Computed values

| Crystal | Space group | Theory | Remark | Result |
|---|---|---|---|---|
| SnRuSr2O6 | I4/m | PBEsol | doubtful | highest spin magnetic moment among all atomic sites 1.055 μ_B |
| WMoSeTe3 | P3m1 | LDA | - | calculated minimum vertical band gap 0.685 eV |